crystal	symmetry	case	functional	specific surface energy [J/m^2]
EuZn2Sn2	P4/nmm	(201) surface	r²SCAN+rVV10	0.8